Simulation summary

Crystal  Case  Theory  Remark  Result
the reaction RuF* → Ru* + F* on Ru(0001)  -  RPBE//rev-vdW-DF2  this method puts whole depositions too far uphill  reaction energy E_rxn, non-interacting separate adsorbates 0.92 eV
GaAs:Mg (F-43m, N_Mg = 6.9×10²⁰ cm⁻³, 3.12% of Ga sites)  periodically doped with neutral impurities, r2SCAN cell parameters from before doping  r2SCAN meta-GGA  not checked against measurements  Δ(E_V − E_F) due to SOC for the undoped host with rigid bands at the same hole concentration p 0.097 eV
wurtzite AlN with Mg on 16.7% of the cation sites and Sn on 16.7% of the cation sites  stress-free, one quasi-random Al32Mg8Sn8N48 cell, single domain  DFT-LDA  not checked against measurements  e33 piezoelectric coefficient 1.65 C m⁻²; e31 piezoelectric coefficient -0.69 C m⁻²; e15 piezoelectric coefficient -0.41 C m⁻²; e31,f piezoelectric coefficient of a substrate-clamped film -1.26 C m⁻²
N replacing O, plus added H, near the interface of an amorphous HfO2 layer on amorphous InGaZn4O7  distance from interface 1 into the amorphous InGaZn4O7: 2.7 Å  HSE06 hybrid DFT  one site in one model; includes a wider rearrangement of the stack; the passivant doesn't stay bonded at the defect; not checked against measurements  energy change on passivation, atoms exchanged with H2 molecules, Fermi level at midgap of amorphous InGaZn4O7 (negative if exothermic) -1.93 eV
amorphous SiO2 with 4.1×10¹⁴ OH/cm²  (cyclopentadienyl)trimethoxohafnium adsorbed on a full inhibitor layer of (dimethylamino)trimethylsilane (bound by SiMe3(NMe2) + H* → SiC3H9* + C2H7N; 2.8 per nm²), less one molecule per cell,, A = 1.45 nm² per cell  transition-state theory on rev-vdW-DF2//r²SCAN+rVV10  not checked against measurements; one patch of a glass that a learned potential made; the slab has a lower form; with estimated vibrations  log10 of the molecular desorption rate constant in s⁻¹ at 150 °C 12.5
T-phase (P42/nmc) Hf0.5Zr0.5O2 (110) film with 6 layers of metal ions and vacuum on both sides  indices based on a 3.6 × 3.6 × 5.2 Å unit cell, layered Hf/Zr ordering, 1 adsorbed HCl per face, 26 Å² surface cell  r²SCAN+rVV10  not checked against measurements; it may have no barrier to the lower form; only metastable  surface energy per unit area (mean of both faces, relative to the crystal and free HCl at 0 K) 1.00 J/m^2; energy above the monoclinic bulk (space group P21/c), with HCl referenced to the free molecule at 0 K 368.0 meV per cation; integral adsorption energy per HCl, starting from the uncovered film (negative for exothermic uptake) -1.950 eV; E_rel with respect to the lowest minimum located for this film 78 meV per cation
amorphous-phase Sc2O3  reaction Sc-O + H2O → Sc-OH + H-O of one molecule with one Sc-O bond, at the bond with the lowest-energy activated complex found  PBE0-D3(BJ) on r²SCAN+rVV10 geometries  barely checked against measurements; a learned potential made the glass; probably about 0.2 eV too low, to judge by coupled cluster on molecules; the search is unsure in glasses with a metal; the molecule may have easier ways to react; the attacked bond doesn't fully break  transition-state energy above the molecule's lowest state beside the bond 0.65 eV
gaseous BCl2(NEt2)  name: dichloro(diethylamino)borane  r²SCAN-D4//ωB97X-D3(BJ)  not checked against measurements  adiabatic ionization energy 8.60 eV